| crystal | symmetry | system | functional | remark | result |
|---|---|---|---|---|---|
| polar orthorhombic HfO₂ (space group 29) with cation-site Sr at 6.25% and compensating O vacancies on 3.12% of the O sublattice | - | (001) thin film, -2% epitaxial strain, one Hf₃₀Sr₂O₆₂ SQS supercell, lowest unconstrained path found for ferroelectric switching of 32 f.u. | HSE06 on r²SCAN+rVV10 geometries | - | calculated bandgap energy (at the transition state) 5.3 eV |
| wurtzite GaN | P63mc | Mn on Ga's site next to interstitial F, charge -1, spin 2, about Cs symmetry, nucleus: Mn with 1 F at 1.82 Å and 4 N at 1.95 to 2.08 Å, part of the defect and with the most spin | HSE06 hybrid DFT | - | spin-up minus spin-down electron count in the atom's Voronoi cell 3.782 electrons; net s-electron spin within the atom's projector augmented-wave sphere 0.025 electrons; PAW-sphere p spin population of the atom 0.056 electrons; d-orbital spin population in the atom's PAW sphere 3.627 electrons |
| amorphous In-Ga-Zn-O (In:Ga:Zn = 5:1:6) | - | O atom (bonded to 3 In; 3.34 Å from the defect) at two interstitial H from a split H2 (charge 0; as one H on metal and a hydroxyl; the metals nearest to either H are Zn at 1.7 Å, Zn at 1.8 Å, In at 2.7 Å, Zn at 2.7 Å and Zn at 2.7 Å) | LAK on r²SCAN geometries | such values missed their lab check; a learned potential made the glass | ¹⁷O C_Q 5.05 MHz |
| β-Ga₂O₃:Ta (C2/m) with [Ta] = 1.6×10²¹ cm⁻³ (4.17% of the Ga sites) | - | ordered array of neutral impurities, 6 nearest-neighbor O, pure host's r2SCAN lattice, local symmetry C_s, spin-orbit coupling neglected | r2SCAN meta-GGA | the same calculation in HSE06 missed its lab check | calculated carrier-induced bandgap shift at matched electron density (undoped host, uniform neutralising background) -0.020 eV; absorption-edge blueshift for the pristine host with as many added electrons and a uniform compensating background 1.356 eV; Drude effective mass of the pure host with as many conduction electrons on a homogeneous positive background 0.483 mₑ; unscreened free-carrier plasma energy of the undoped crystal with as many electrons and a uniform neutralising background 2.13 eV |